DFT results

Task: estimate the DFT (PBEsol) result for Co11NiZn4C2 in I4mm.
Answer: mean density of states in a window of roughly ±0.4 eV centred on EF 1.123 states/eV per atom, spin polarisation of the electronic states near the Fermi level -60.15 %, max. atomic spin moment ms 1.522 μ_B and E_mix (ref. Ni6Zn2C and Co6Zn2C, both P4/mmm) 3.130 meV/atom

Task: estimate the HSE06 hybrid DFT result for CaZnSi in P63/mmc.
Answer: mean density of states in a window of roughly ±0.4 eV centred on EF 0.172 states/eV per atom